HSE06-D3(BJ)//r2SCAN+rVV10 predicts that the reaction N-H* + SiHCl3 → N-SiHCl2* + HCl (first ligand exchange) on β-Si3N4(0001) with 6.0 NH2 and 6.0 NH per nm² (1.50 nm² cell) (remark: r2SCAN+rVV10 missed its lab check on barriers; a lower path may exist) has a ΔE‡ (from the adsorbed state) of 0.32 eV and an Ea,overall incl. desorption (largest energy increase from any state to a later one) of 0.63 eV.

RPBE//r2SCAN+rVV10 predicts that the reaction Ge-H* + AlCl3 → Ge-Cl* + AlHCl2 (ligand's swap with surface hydrogen) on Ge(100)-2×1 with both atoms of every dimer capped by a single H (1.28 nm² supercell) (remark: not checked against measurements) has a ΔE‡ (from the adsorbed state) of 0.69 eV, an apparent activation energy (TS relative to the separated reactants) of 0.73 eV, a reverse barrier height with respect to the products in their adsorbed state of 0.14 eV and an Ea,overall incl. desorption (largest energy increase from any state to a later one) of 0.73 eV.

RPBE//r2SCAN+rVV10 gives the reaction SnH4(g) → SnH3* + H* (dissociative adsorption; SnH3 goes to the Ge atom and H to the Sn atom) at neighbouring atoms of two dimers in one row (bare Ge and bare Sn) on clean Ge(001)-(2×1) (2.56 nm² supercell) (remark: r2SCAN+rVV10 missed its lab check on barriers; a barrierless path may exist; a lower path may exist; may be too high, as neighbouring dimers tilt alike at a saddle) a ΔE‡ (from the adsorbed state) of 0.98 eV, an apparent activation energy (TS relative to the separated reactants) of 0.97 eV and an activation energy of the reverse reaction of 0.22 eV.

RPBE//r2SCAN+rVV10 gives the ligand transfer F* + AlCl3 → Cl* + AlFCl2, which hands Cl to a top Al atom (originally bonded to 4 F and 2 O) on amorphous AlOF (1.39 nm² cell) (remark: r2SCAN+rVV10 missed its lab check on barriers; a higher saddle may lie on the way; one site of one small amorphous model; the saddle covers only part of the step; the saddle may be that of another motion; the starting site has a lower form) a barrier height measured from the adsorbed state of 0.95 eV, an energy of the transition state relative to the isolated reactants of 0.45 eV and an energy barrier of the back reaction from the adsorbed products of 1.16 eV.

r2SCAN+rVV10 gives the reaction O-H* + GeCl4 → O-GeCl3* + HCl (first ligand exchange) on (-111) surface of monoclinic HfO2, hydroxylated with 2.3 terminal and 2.3 bridging OH per nm² (cell area 1.31 nm²) (remark: this method missed its lab check on barriers; other bonds change too; the saddle may be that of another motion) a barrier height above an intermediate of 1.10 eV, a ΔE‡ relative to separated reactants of -0.97 eV and a reverse activation barrier from an intermediate of 0.73 eV.

RPBE//r2SCAN+rVV10 gives the reaction O-H* + ZrCl4 → O-ZrCl3* + HCl (first ligand exchange) on α-cristobalite SiO2(101) with single silanols (one OH per surface Si) at 4.9 per nm² (1.63 nm² supercell) (remark: r2SCAN+rVV10 missed its lab check on barriers; a lower path may exist; the saddle may be that of another motion) an activation barrier, largest rise from a minimum to a saddle of 0.56 eV and an apparent activation energy (TS relative to the separated reactants) of 0.75 eV.

RPBE//r2SCAN+rVV10 predicts that the reaction NH3(g) + C2H5* → NH2* + C2H6(g) (exchange with a surface group; the molecule's H atom bonds to the surface group's C atom, and the rest of the molecule stays on the surface) at a surface Al atom on otherwise clean AlN(10-10) (a neighbouring N bears H, 1.23 nm² cell) (remark: not checked against measurements) has an intrinsic activation energy (adsorbed state to transition state) of 1.50 eV, a ΔE‡ relative to separated reactants of 0.10 eV and a back-reaction barrier from the surface-bound products of 1.26 eV.

RPBE//r2SCAN+rVV10 gives the reaction Si2Cl6 → SiCl3* + SiCl3* (dissociative adsorption; SiCl3 = trichlorosilyl) on bare MgO(100) (1.41 nm² cell) (remark: r2SCAN+rVV10 missed its lab check on barriers) a ΔE‡ (from the start of the path) of 1.11 eV, an apparent activation energy (TS relative to the separated reactants) of 1.57 eV, a reverse barrier (from the adsorbed state) of 1.57 eV and an overall activation energy, largest rise from any state to a later one of 1.57 eV.

RPBE//r2SCAN+rVV10 predicts that the etch step NF3(g) → F (on 1 Al) + NF2 (on 1 O), with the surface's O-Al and O-Al formed (NF3 breaking its N-F bond) on unmodified α-Al2O3(0001) surface (1.37 nm² supercell) (remark: not checked against measurements; a lower path may exist) has a barrier height measured from the adsorbed state of 0.25 eV, an energy of the transition state relative to the isolated reactants of 0.20 eV, an activation energy of the reverse reaction of 1.32 eV and an overall energy barrier (largest energy rise from any state to any later state) of 0.25 eV.

RPBE//r2SCAN+rVV10 gives the reaction CH3* + H* → CH4(g) (recombinative desorption) at two top atoms that face each other across a trough (Al-CH3 and Sb-H) on otherwise clean AlSb(110) surface (1.61 nm² supercell) (remark: r2SCAN+rVV10 missed its lab check on barriers) a forward reaction barrier, Ea,fwd of 1.09 eV and a reverse barrier height with respect to the products in their adsorbed state of 1.90 eV.

RPBE//r2SCAN+rVV10 gives the reaction O-ZnMe* + H2O → O-Zn(OH)* + CH4 (co-reactant's ligand exchange; following O-H* + ZnMe2 → O-ZnMe* + CH4; the grafted Zn is bonded to one O and one OH of the surface) on OH-covered bixbyite In2O3(111), bridging OH site density 3.4 per nm² (1.78 nm² supercell) (remark: r2SCAN+rVV10 missed its lab check on barriers) a ΔE‡ (from the adsorbed state) of 1.66 eV, an apparent activation energy (TS relative to the separated reactants) of 1.20 eV and a reverse barrier height with respect to the products in their adsorbed state of 0.95 eV.

RPBE//r2SCAN+rVV10 predicts that the ligand transfer F* + Sn(acac)2 → acac* + SnF(acac), which hands acac to a top Sn atom (originally bonded to 6 F) on SnF4(001) (1.65 nm² cell) (remark: r2SCAN+rVV10 missed its lab check on barriers; a higher saddle may lie on the way; the saddle covers only a later part of the step) has a ΔE‡ relative to the initial state of -0.01 eV, an energy of the transition state relative to the isolated reactants of 0.24 eV and an Ea,overall (largest rise from any state to a later one, incl. desorption) of 0.25 eV.